Crystal; Symmetry; Theory; Result
NaIn2F7; No. 65; r2SCAN; "5s orbital population per In atom (occupied states) 0.4; centroid of the occupied In 5s PDOS (E_VBM = 0) -4.49 eV; 5p orbital population per In atom (occupied states) 0.5; centroid of the occupied In 5p PDOS (E_VBM = 0) -2.72 eV; 2p orbital population per F atom (occupied states) 5.7; centroid of the occupied F 2p PDOS (E_VBM = 0) -1.59 eV"
C12H2F8N2; No. 14; r2SCAN+rVV10; "2p orbital population per C atom (occupied states) 2.4; centroid of the occupied C 2p PDOS (E_VBM = 0) -5.80 eV; 1s orbital population per H atom (occupied states) 0.6; centroid of the occupied H 1s PDOS (E_VBM = 0) -6.38 eV; 2p orbital population per N atom (occupied states) 3.2; centroid of the occupied N 2p PDOS (E_VBM = 0) -4.31 eV"
Ca2Cu3GaGe4; No. 115; r2SCAN; "4s orbital population per Ge atom (occupied states) 1.5; germanium 4s band centre (filled states only, Fermi level at zero) -8.72 eV; 4p orbital population per Ge atom (occupied states) 3.4; germanium 4p band centre (filled states only, Fermi level at zero) -3.25 eV"
AgAu6Zn3; No. 11; r2SCAN; "4d orbital population per Ag atom (occupied states) 9.9; silver 4d band centre (filled states only, Fermi level at zero) -4.56 eV; 5d orbital population per Au atom (occupied states) 9.8; gold 5d band centre (filled states only, Fermi level at zero) -4.79 eV; 3d orbital population per Zn atom (occupied states) 10; zinc 3d band centre (filled states only, Fermi level at zero) -7.87 eV"
Sr2AuZn; No. 38; r2SCAN; "5d orbital population per Au atom (occupied states) 9.9; gold 5d band centre (filled states only, Fermi level at zero) -4.76 eV; 3d orbital population per Zn atom (occupied states) 10; zinc 3d band centre (filled states only, Fermi level at zero) -7.50 eV"
CaLa2Ag6; No. 191; r2SCAN; "5d orbital population per La atom (occupied states) 2.3; lanthanum 5d band centre (filled states only, Fermi level at zero) -2.07 eV; 4f orbital population per La atom (occupied states) 0.1; lanthanum 4f band centre (filled states only, Fermi level at zero) -1.94 eV; 4d orbital population per Ag atom (occupied states) 9.8; silver 4d band centre (filled states only, Fermi level at zero) -5.04 eV"
MoCr2Ge; No. 131; r2SCAN; "4p orbital population per Ge atom (occupied states) 3.0; germanium 4p band centre (filled states only, Fermi level at zero) -4.23 eV"
NbRh2Pt6; C2/m; r2SCAN; "4d orbital population per Nb atom (occupied states) 4.0; niobium 4d band centre (filled states only, Fermi level at zero) -3.59 eV; 4d orbital population per Rh atom (occupied states) 8.3; rhodium 4d band centre (filled states only, Fermi level at zero) -2.63 eV; 5d orbital population per Pt atom (occupied states) 8.9; platinum 5d band centre (filled states only, Fermi level at zero) -3.71 eV"
InSnVCl6; P312; r2SCAN+U+rVV10; "3d orbital population per V atom (occupied states) 3.4; centroid of the occupied V 3d PDOS (E_VBM = 0) -2.49 eV; 3p orbital population per Cl atom (occupied states) 5.4; centroid of the occupied Cl 3p PDOS (E_VBM = 0) -3.31 eV"
Y5Pd2Pt; I4/mcm; r2SCAN; "4d orbital population per Y atom (occupied states) 2.0; yttrium 4d band centre (filled states only, Fermi level at zero) -1.96 eV; 4d orbital population per Pd atom (occupied states) 9.3; palladium 4d band centre (filled states only, Fermi level at zero) -3.67 eV; 5d orbital population per Pt atom (occupied states) 9.0; platinum 5d band centre (filled states only, Fermi level at zero) -3.47 eV"
TaRhPdPt; No. 119; r2SCAN; "5d orbital population per Ta atom (occupied states) 3.7; tantalum 5d band centre (filled states only, Fermi level at zero) -3.23 eV; 4d orbital population per Rh atom (occupied states) 8.3; rhodium 4d band centre (filled states only, Fermi level at zero) -2.60 eV; 4d orbital population per Pd atom (occupied states) 9.2; palladium 4d band centre (filled states only, Fermi level at zero) -3.47 eV"
Ca3Zn4Sn4; Immm; r2SCAN; "3d orbital population per Zn atom (occupied states) 10; zinc 3d band centre (filled states only, Fermi level at zero) -7.98 eV; 5s orbital population per Sn atom (occupied states) 1.7; tin 5s band centre (filled states only, Fermi level at zero) -7.83 eV; 5p orbital population per Sn atom (occupied states) 4.0; tin 5p band centre (filled states only, Fermi level at zero) -2.71 eV"
C7H7CaNO6; No. 15; r2SCAN+rVV10; "1s orbital population per H atom (occupied states) 0.5; centroid of the occupied H 1s PDOS (E_VBM = 0) -5.75 eV"
gamma-Na2BeF4; Pnma; r2SCAN; "2p orbital population per F atom (occupied states) 5.7; centroid of the occupied F 2p PDOS (E_VBM = 0) -1.19 eV"
La2Pd3P4; No. 115; r2SCAN; "5d orbital population per La atom (occupied states) 2.1; lanthanum 5d band centre (filled states only, Fermi level at zero) -3.25 eV; 4f orbital population per La atom (occupied states) 0.2; lanthanum 4f band centre (filled states only, Fermi level at zero) -2.06 eV; 4d orbital population per Pd atom (occupied states) 9.2; palladium 4d band centre (filled states only, Fermi level at zero) -3.62 eV"
P11I3; No. 8; r2SCAN+rVV10; "3p orbital population per P atom (occupied states) 3.3; 5p orbital population per I atom (occupied states) 5.0; centroid of the occupied I 5p PDOS (E_VBM = 0) -2.51 eV"
CuC4NH3I; No. 2; r2SCAN+rVV10; "1s orbital population per H atom (occupied states) 0.6; centroid of the occupied H 1s PDOS (E_VBM = 0) -7.16 eV; 5p orbital population per I atom (occupied states) 5.5; centroid of the occupied I 5p PDOS (E_VBM = 0) -2.88 eV"
Ag2In5; I4/mmm; r2SCAN; "4d orbital population per Ag atom (occupied states) 9.8; silver 4d band centre (filled states only, Fermi level at zero) -5.16 eV; 5s orbital population per In atom (occupied states) 1.3; indium 5s band centre (filled states only, Fermi level at zero) -4.69 eV; 5p orbital population per In atom (occupied states) 1.8; indium 5p band centre (filled states only, Fermi level at zero) -3.64 eV"
Ag2AtF·H2O; No. 4; r2SCAN+rVV10; "4d orbital population per Ag atom (occupied states) 9.9; centroid of the occupied Ag 4d PDOS (E_VBM = 0) -2.88 eV; 2p orbital population per O atom (occupied states) 5.1; centroid of the occupied O 2p PDOS (E_VBM = 0) -5.24 eV; 1s orbital population per H atom (occupied states) 0.3; centroid of the occupied H 1s PDOS (E_VBM = 0) -8.22 eV"
Sr3MgMn2O7; No. 25; r2SCAN+U; "3d orbital population per Mn atom (occupied states) 5.0; manganese 3d band centre (filled states only, Fermi level at zero) -4.47 eV; 2p orbital population per O atom (occupied states) 5.3; oxygen 2p band centre (filled states only, Fermi level at zero) -3.84 eV"
La2CrPd3As4; No. 115; r2SCAN; "5d orbital population per La atom (occupied states) 2.1; lanthanum 5d band centre (filled states only, Fermi level at zero) -2.93 eV; 4f orbital population per La atom (occupied states) 0.2; lanthanum 4f band centre (filled states only, Fermi level at zero) -1.94 eV; 3d orbital population per Cr atom (occupied states) 4.9; chromium 3d band centre (filled states only, Fermi level at zero) -1.92 eV"
Hf2BiSb; No. 99; r2SCAN; "5s orbital population per Sb atom (occupied states) 1.6; antimony 5s band centre (filled states only, Fermi level at zero) -9.25 eV; 5p orbital population per Sb atom (occupied states) 3.5; antimony 5p band centre (filled states only, Fermi level at zero) -2.69 eV"
Y2AlGe6; No. 12; r2SCAN; "4d orbital population per Y atom (occupied states) 2.1; yttrium 4d band centre (filled states only, Fermi level at zero) -3.02 eV; 3p orbital population per Al atom (occupied states) 2.0; aluminum 3p band centre (filled states only, Fermi level at zero) -5.35 eV; 4s orbital population per Ge atom (occupied states) 1.3; germanium 4s band centre (filled states only, Fermi level at zero) -9.05 eV"
Ba3NiRu2O9; No. 164; r2SCAN+U; "5p orbital population per Ba atom (occupied states) 5.9; centroid of the occupied Ba 5p PDOS (E_VBM = 0) -10.75 eV; 3d orbital population per Ni atom (occupied states) 8.1; centroid of the occupied Ni 3d PDOS (E_VBM = 0) -3.73 eV; 4d orbital population per Ru atom (occupied states) 5.6; centroid of the occupied Ru 4d PDOS (E_VBM = 0) -4.20 eV"
MgNb2Rh3Bi3; No. 9; r2SCAN; "4d orbital population per Nb atom (occupied states) 4.1; centroid of the occupied Nb 4d PDOS (E_VBM = 0) -2.16 eV; 4d orbital population per Rh atom (occupied states) 8.4; centroid of the occupied Rh 4d PDOS (E_VBM = 0) -2.75 eV; 6s orbital population per Bi atom (occupied states) 1.6; centroid of the occupied Bi 6s PDOS (E_VBM = 0) -11.41 eV"
Hf5Ga2Sb; No. 140; r2SCAN; "5s orbital population per Sb atom (occupied states) 1.4; antimony 5s band centre (filled states only, Fermi level at zero) -10.58 eV; 5p orbital population per Sb atom (occupied states) 3.5; antimony 5p band centre (filled states only, Fermi level at zero) -3.94 eV"
MnTiO3; No. 161; r2SCAN+U; "3d orbital population per Mn atom (occupied states) 5.2; centroid of the occupied Mn 3d PDOS (E_VBM = 0) -2.24 eV; 3d orbital population per Ti atom (occupied states) 1.9; centroid of the occupied Ti 3d PDOS (E_VBM = 0) -4.27 eV; 2p orbital population per O atom (occupied states) 5.0; centroid of the occupied O 2p PDOS (E_VBM = 0) -3.62 eV"
Na2ZnFe(PO4)2; No. 14; r2SCAN+U; "2p orbital population per O atom (occupied states) 5.1; centroid of the occupied O 2p PDOS (E_VBM = 0) -4.25 eV"
ZrF4; Ccce; r2SCAN+rVV10; "4d orbital population per Zr atom (occupied states) 1.4; centroid of the occupied Zr 4d PDOS (E_VBM = 0) -3.00 eV; 2p orbital population per F atom (occupied states) 5.5; centroid of the occupied F 2p PDOS (E_VBM = 0) -1.63 eV"
K2MgU2Se6; No. 12; r2SCAN+rVV10; "3p orbital population per K atom (occupied states) 6.0; potassium 3p band centre (filled states only, Fermi level at zero) -14.40 eV; 6d orbital population per U atom (occupied states) 2.4; 5f orbital population per U atom (occupied states) 2.9; uranium 5f band centre (filled states only, Fermi level at zero) -1.06 eV; 4p orbital population per Se atom (occupied states) 4.7"
Li2PbThBr8; No. 2; r2SCAN+rVV10; "6s orbital population per Pb atom (occupied states) 2.0; centroid of the occupied Pb 6s PDOS (E_VBM = 0) -6.36 eV; 6p orbital population per Pb atom (occupied states) 1.3; 6d orbital population per Th atom (occupied states) 2.1; 5f orbital population per Th atom (occupied states) 0.6; centroid of the occupied Th 5f PDOS (E_VBM = 0) -1.35 eV"
Ba3AlP3; Cmce; r2SCAN+rVV10; "5p orbital population per Ba atom (occupied states) 6.0; centroid of the occupied Ba 5p PDOS (E_VBM = 0) -13.12 eV; 3p orbital population per Al atom (occupied states) 2.0; 3p orbital population per P atom (occupied states) 4.7; centroid of the occupied P 3p PDOS (E_VBM = 0) -1.41 eV"